Task: estimate the scalar-relativistic LDA result for an isolated system of one neutral hydrogen atom and one neutral gallium atom (head-on impact, CM-frame energies, lowest electronic state obtained) (remark: not checked against measurements).
Answer: minimum interatomic separation R_min in a collision at 1000 eV 0.1628 angstrom and minimum interatomic separation R_min in a collision at 3000 eV 0.0828 angstrom

Q: What does r²SCAN ΔSCF on r²SCAN+rVV10 geometries give for a Cl atom (bonded to Mo; Cl-Mo 2.30 Å; one of 2 alike) of intact adsorbed MoOCl4 on dried a-SiO2 slab with a free OH coverage of 1.4 nm⁻² and strained Si exposed at the surface (at a coverage of 0.69/nm²) (remark: not checked against measurements; one small patch, and a learned potential made the glass; the surface is metastable, as it has a lower form; at best metastable, as a reacted form is lower)?
A: The Cl 2p3/2 BE shift, initial-state part (reference: Cl bonded to Mo in gas-phase MoOCl4) is 0.54 eV.

Task: estimate the HSE06+rVV10 on r²SCAN+rVV10 geometries result for single Ta atom on Se-deficient freestanding monolayer 1H-WSe2, one Se atom removed from the top surface (remark: not checked against measurements; from below, a trap on the path costs more to leave; assumes that the spin changes freely).
Answer: through-layer migration barrier for an atom landing on the upper face, relative to its landing site 4.51 eV and crossing barrier from the lower face to the upper face, with the landed adatom as initial state 0.00 eV

Q: What does HSE06-D3(BJ)//r²SCAN+rVV10 give for the etch step HF(g) → F (on 1 In) + H (on 1 O) (HF splitting its H-F bond, starting over In and O) on hydroxylated bixbyite In2O3(111), with 3.4 bridging OH per nm² (cell area 1.78 nm²) (remark: not checked against measurements)?
A: The adsorption energy ΔE_ads of the unreacted species (more negative = more strongly bound) is -0.97 eV and the reaction energy ΔE_r (product relative to isolated reactants) is -1.47 eV.

Q: What does vdW-DF2 give for W(NtBu)2(NMe2)2 adsorbed on TiN(111), with a full layer of NH in the places of the next N (associative (non-dissociative) adsorption at 0.68 nm⁻²) (remark: not checked against measurements; an idealized termination)?
A: The adsorbate binding energy E_b (more negative = stronger binding) is -0.87 eV.

Q: What does r²SCAN+rVV10 on rev-vdW-DF2 geometries give for one copper atom on free-standing monolayer 1H-TaS2 with oxygen in place of one sulfur of the upper face (remark: not checked against measurements; noisy, as this method makes the sheet falsely magnetic)?
A: The through-layer migration barrier for an atom landing on the upper face, relative to its landing site is 2.51 eV and the crossing barrier from the lower face to the upper face, with the landed adatom as initial state is 2.93 eV.

Q: What does BEEF-vdW on rescaled rev-vdW-DF2 geometries give for substitutional Br at the W site 3.1 Å below the Si-terminated (112) surface of tetragonal WSi2 (structural relaxation displaces bromine from the site) (remark: the same calculation in rev-vdW-DF2 missed its lab check on pure metals; metastable, as a structure with a displaced host atom lies over 1 eV lower)?
A: The E_sub (Br from HBr(g) − ½H2(g), W to W(s)) is 6.01 eV.

Q: What does LAK on r²SCAN geometries give for a Ga atom (bonded to 5 O; 3.78 Å from the defect) at an O vacancy (charge 0; the missing O was bonded to 3 Ga; nearest metals Ga at 1.6 Å, Ga at 1.6 Å, Ga at 2.3 Å, Ga at 3.3 Å and Ga at 3.7 Å) in a-Ga-Zn-O (cation ratio Ga:Zn = 5:1) (remark: such values missed their lab check; a learned potential made the glass)?
A: The nuclear quadrupole coupling constant C_Q of ⁷¹Ga is -14.2 MHz.

Task: estimate the r²SCAN+rVV10 result for barium-doped o-HfO2 (Pbcn), dopant content 3.12% of cation sites, compensating oxygen-vacancy content 1.56% of oxygen sites (unstressed, disorder represented by a single Hf31BaO63 quasirandom cell).
Answer: mean Ba charge state from Bader partitioning, positive for electron loss 1.55 e, mean Hf charge state from Bader partitioning, positive for electron loss 2.73 e and mean O charge state from Bader partitioning, positive for electron loss -1.37 e

Q: What does RPBE-D3//r²SCAN+rVV10 give for SiH2(NEt2)2 adsorbed on hydroxylated hexagonal La2O3(0001), with 10.0 OH per nm² (associative (non-dissociative) adsorption at 0.83 nm⁻²) (remark: not checked against measurements; one of several forms of this termination; the surface is metastable, as it has a lower form; a bond of the surface opens)?
A: The adsorbate binding energy E_b (more negative = stronger binding) is -1.14 eV.

Q: What does r²SCAN+rVV10 give for the reaction Si-N + NH3 → Si-NH2 + H-N of one molecule with one Si-N bond in amorphous Si3N4 (at one 1.65 Å bond picked for a low transition state and for a low product, with the attacked Si bonded to 4 N, and the leaving N to 3 Si at angles of 118° and 132° to the bond, in the product) (remark: a learned potential made the glass; the attacked bond doesn't fully break)?
A: The net Bader charge of the silicon atom under attack is 3.10 e, the QTAIM charge of the leaving N atom is -2.04 e, the Bader charge q of the N from the incoming molecule is -1.66 e and the Bader charge on the transferred H atom is 0.42 e.

Q: What does one-shot HSE06 on r²SCAN+rVV10 orbitals and geometries give for a free-standing (111) film of 5 cation layers cut from polar orthorhombic (Pca21) ZrO2 (polar axis c, with 2 H2O taken up on each face and 1 × (H⁺ taken off on the positive face and H⁺ added on the negative face) per 46 Å² cell) (remark: this method missed its lab check; sensitive to the arrangement of H; the k-mesh can miss a band edge)?
A: The IE from the bulk valence band edge (P⁺ face) is 6.85 eV and the bulk-referenced ionization potential of the negatively polarized surface is 7.32 eV.

Task: estimate the r²SCAN+rVV10 result for an isolated Cu atom on pristine W2N(001) (tetragonal, prototype β-Mo2N) (unreacted adsorbed state) (remark: this method missed its lab check; the program warned about an electronic state; the slab's magnetism may be an artefact; the surface is metastable, as it has a lower form).
Answer: binding energy relative to the free atom (positive = bound) 3.90 eV

Task: estimate the PBEsol on HSE06 geometries result for oxygen-site fluorine neighboring oxygen-site nitrogen in monoclinic HfO2 (space group P2_1/c, No. 14) (charge -1, spin 1/2, on the O site with 4 Hf at a mean 2.20 Å and the O site with 3 Hf at a mean 2.08 Å, about C1 symmetry, nucleus: Hf with 7 O at 2.05 to 2.26 Å, 5.65 Å from the atom with the most spin) (remark: hardly checked against measurements for such a metal; the orbital term is left out, and may be large; the isotropic part lacks core polarization).
Answer: ¹⁷⁷Hf isotropic hyperfine parameter a_iso 18.5 MHz and ¹⁷⁷Hf anisotropic hyperfine parameter b (A∥ = a + 2b) -0.57 MHz

Task: estimate the transition-state theory on optB88-vdW//r²SCAN+rVV10 result for the reaction HfCl4 → HfCl3* + Cl* at a full inhibitor layer of (dimethylamino)trimethylsilane (bound by SiMe3(NMe2) → SiC5H14N* + ½ H2; 1.9 per nm²) on bare Ru(0001) surface (10 Pa gas pressure, 1.57 nm² cell) (remark: not checked against measurements; from a constrained structure, not a true saddle; the inhibitors move aside, over an unknown barrier; the top may be a constrained point on the way into the layer; with estimated vibrations).
Answer: activation energy for reaction out of the adsorbed state from the Arrhenius equation at 250 °C 0.88 eV, decadic logarithm of the rate coefficient in s⁻¹ for reaction out of the adsorbed state at 250 °C 4.5, log10 of the rate constant of the reverse reaction in s⁻¹ at 250 °C -4.6 and log10 of the reactive uptake coefficient at 250 °C -8.2

Task: estimate the harmonic transition-state theory on r²SCAN+rVV10//rev-vdW-DF2 result for the dissociation of adsorbed Si2H6 into adsorbed SiH3SiH2 and H on Si-precovered Mo(110) (10.7 Si atoms per nm²) (supercell area of 1.12 nm²) (remark: the same calculation in rev-vdW-DF2 missed its lab check on clean surfaces' barriers).
Answer: log10(k_1/s⁻¹), forward step, T = 200 °C 11.3, log10(k_1/s⁻¹), forward step, T = 300 °C 11.4, log10(k_1/s⁻¹), forward step, T = 400 °C 11.5, base-10 logarithm of the per-site reverse rate constant in s⁻¹ at 300 °C and unit coverages 0.4 and log10 of the probability of reaction per surface impingement from the gas at 300 °C -0.6